Calculated properties

Formula	Space group	System	Method	Remark	Result
La2PdCu3As4	P-4m2, no. 115	-	PBEsol	-	DOS near E_F (about ±0.4 eV) 0.302 states/eV per atom
SrAl	-	(11-20)-oriented film, about 9 Å thick	r2SCAN	-	DOS near E_F (about ±0.2 eV) 1.008 states/eV per atom
Na3LiMn2Br4Cl4	Pm, no. 6	-	MACE-MPA-0 (machine-learned potential)	-	heat of formation -1.51 eV per atom
Sn5Ge8C	Cm, no. 8	neutral antisite Ge on the Sn sublattice (site 1 of 5), 42-atom cell, from the pure elements	LDA	doubtful: it includes the strain energy of another functional's geometry	defect formation energy 0.93 eV